Simulation summary

amorphous In-Ga-Zn oxide (In:Ga:Zn = 2:2:1), O atom (bonded to 2 In and 2 Zn at 1.97 to 2.27 Å), defect-free, quenched sample 1; HSE06 on r2SCAN geometries (remark: such values missed their lab check; a learned potential made the glass); quadrupole coupling C_Q of ¹⁷O: -1.70 MHz
the gas-phase ion-pair formation e⁻ + InH(NEt2) → InH⁻ + NEt2⁺ (rearranged) + e⁻; PBE0-D3(BJ)//ωB97X-D3(BJ) (remark: not checked against measurements); thermochemical threshold energy at 0 K: 5.83 eV